- Tl5YF8 [I-4, #82]: r²SCAN energy of formation -2.61 eV per atom
- Y3Co6Sn5 [Immm]: r²SCAN electrons per atom (filled shells, Sn 5p) 3.0, band centre from the Fermi level (filled shells, Sn 5p) -3.15 eV
- Ba2MgAg4Al3 [P-4m2, #115]: r²SCAN reflectance (450 nm) 62 %, reflectance (550 nm) 66 %, reflectance (633 nm) 66 %, reflectance (650 nm) 66 %
- In11Sb3O24 [P1]: r²SCAN hole mass (along a) 3.8 m_e, hole mass (at 22° from b) 25 m_e
- K4CeY3Te8 [R-3m, #166]: r²SCAN+rVV10 field gradient Vzz (Y) 0.42 ×10²¹ V/m², field gradient's asymmetry (Y) 0.89
- CuAgSn [Immm, #71]: r²SCAN states at Fermi level with spin-orbit coupling 0.36 per eV per atom
- Zn2As2O7 [C2/m, #12]: r²SCAN electron density of states mass 0.32 m_e, effective density of conduction states at 300 K 4.4e+18 per cm³, distance to the next conduction band 4.30 eV, hole mass 1.6 m_e, hole density of states mass 2.3 m_e, effective density of valence states at 300 K 8.5e+19 per cm³
- Nb12P7 [P-6, #174]: r²SCAN absorption of a small sphere in water (400 to 700 nm) 11 μm²/μm³, absorption of a small sphere in water (700 to 1350 nm) 3.3 μm²/μm³
- PtS2 [P21/c]: HSE calculated least direct gap 2.50 eV, calculated band gap with spin-orbit coupling 2.37 eV, calculated least direct gap with spin-orbit coupling 2.45 eV [expt.: PtS2 (P-3m1): band gap 0.95 eV (layer-type structure)]
- AuAsSe [P21/c, #14]: r²SCAN+rVV10 mean electron mass 0.31 electron masses
- TlErF4 [Cmcm]: r²SCAN (remark: 4f levels left out) calculated least direct gap 4.95 eV, calculated band gap with spin-orbit coupling 4.53 eV, calculated least direct gap with spin-orbit coupling 4.82 eV
- Ca3Al2Ge2 [C2/m, #12]: r²SCAN states at the Fermi level per eV per atom of its element (Ca 3d) 0.25, states at the Fermi level per eV per atom of its element (Al 3p) 0.32, states at the Fermi level per eV per atom of its element (Ge 4s) 0.018, states at the Fermi level per eV per atom of its element (Ge 4p) 0.30
- Ga(PHS3)(SH) [P1]: r²SCAN+rVV10 shifted to the HSE06 gap onset of direct absorption at 1 per μm 3.52 eV, calculated onset above band gap 0.11 eV, onset of direct absorption at 10 per μm 4.19 eV, direct absorption at 589 nm 0.00 per μm, efficiency of an ideal solar cell 0.5 μm thick by direct absorption 1.1 %
- Ag6InBi [P-6m2, #187]: r²SCAN states at the Fermi level 0.27 per eV per atom
- ZnFeVO4 [C2/m, #12]: r²SCAN+U shifted to the HSE06 gap refractive index at 589 nm (along b) 2.48, refractive index at 589 nm (at 14° from a) 2.66, refractive index at 589 nm (at 21° from c) 2.83
- La2Pt4Ge3P [P-4m2, #115]: r²SCAN absorption of a small sphere in water (400 to 700 nm) 18 μm²/μm³, absorption of a small sphere in water (700 to 1350 nm) 7.8 μm²/μm³